rev-vdW-DF2//r2SCAN+rVV10 predicts that the reaction Hf(NMe2)4 → Hf(NMe2)3* + NMe2* (Hf(NMe2)4 = tetrakis(dimethylamido)hafnium) at a full inhibitor layer of benzenethiol (bound by PhSH → C6H5S* + ½ H2; 1.9 per nm²) on clean (0001) surface of ruthenium (1.57 nm² cell) (remark: not checked against measurements; the inhibitors move aside, over an unknown barrier) has a reaction energy (from the separated reactants to the adsorbed products) of 0.16 eV.

r2SCAN+rVV10 gives the reaction Hf(NMe2)4 → C8H23HfN4* + H* (by C-H scission; Hf(NMe2)4 = tetrakis(dimethylamido)hafnium) on clean (111) surface of rhodium (0.99 nm² cell) (remark: not checked against measurements; r2SCAN+rVV10's magnetism here may be an artefact) a reaction energy (from the separated reactants to the adsorbed products) of -4.44 eV.

r2SCAN+rVV10 predicts that the reaction MoCl5 → MoCl5* (in which the surface's Si-Si bond parts) on H/Si(110) (1 H on each first-layer Si) (1.25 nm² cell) (remark: not checked against measurements) has a reaction energy (from the separated reactants to the adsorbed products) of -0.02 eV.

optB88-vdW//r2SCAN+rVV10 predicts that the reaction [C6H5O]* + MoCl5 → Cl* + [C6H5O]MoCl4 at a full inhibitor layer of phenol (bound by phenol → C6H5O* + H*; 1.7 per nm²), less one molecule per cell, on amorphous Si₃N₄ surface with 4.3 NH₂ nm⁻² and 4.3 NH nm⁻² (1.16 nm² cell) (remark: not checked against measurements; its edge-sharing tetrahedra may be unusually reactive; one patch of a glass that a learned potential made; the slab has a lower form) has a reaction energy (from the separated reactants to the adsorbed products) of -1.11 eV and a reaction energy (from the separated reactants to the separated products) of -0.01 eV.

RPBE//r2SCAN+rVV10 predicts that the reaction RuO4 → RuO3(Cl)* + O* (insertion of its Ru=O into the surface's bond to Cl, with what it took from the surface in brackets, in which further bonds part too) on Cu(100) with a c(2×2) Cl overlayer at half-monolayer coverage in fourfold hollows (1.01 nm² cell) (remark: not checked against measurements; other bonds change too) has a reaction energy (from the separated reactants to the adsorbed products) of 1.65 eV.

r2SCAN+rVV10 predicts that the reaction Ru(PhEt)(Et-chd) → Ru(Et-chd)* + PhEt* (Ru(PhEt)(Et-chd) = (1-ethyl-1,4-cyclohexadiene)(ethylbenzene)ruthenium) on clean (0001) surface of cobalt (1.47 nm² cell) (remark: not checked against measurements) has a reaction energy (from the separated reactants to the adsorbed products) of -3.01 eV.

optB88-vdW//r2SCAN+rVV10 predicts that the reaction O-H* + Ru(acac)2(CO)2 → O-Ru(acac)(CO)2* + Hacac (Ru(acac)2(CO)2 = bis(acetylacetonato)dicarbonylruthenium) on OH-terminated amorphous Al₂O₃ (7.2 OH nm⁻²) (2.22 nm² cell) (remark: not checked against measurements; one patch of a glass that a learned potential made; the slab has a lower form) has a reaction energy (from the separated reactants to the adsorbed products) of -0.84 eV, a reaction energy (from the separated reactants to the separated products) of 0.81 eV and a desorption energy of the gaseous product of 1.65 eV.

HSE06-D3(BJ)//r2SCAN+rVV10 predicts that the reaction O-[C3H9Si]* + Ru(EtCp)2 → O-Ru(EtCp)* + [C3H9Si]EtCp (Ru(EtCp)2 = bis(ethylcyclopentadienyl)ruthenium) at a full inhibitor layer of (dimethylamino)trimethylsilane (bound by SiMe3(NMe2) + H* → SiC3H9* + C2H7N; 2.3 per nm²), less one molecule per cell, on hydroxylated rutile-type SnO₂(110) with 4.7 μ1-OH and 4.7 μ2-OH per nm² (1.29 nm² cell) (remark: not checked against measurements; a product has no bond to the surface, and might desorb; its electronic state is in doubt; may be too low, as electrons probably enter the slab's coarsely sampled conduction band; other bonds change too; sensitive to the slab's thickness) has a reaction energy (from the separated reactants to the separated products) of 4.94 eV.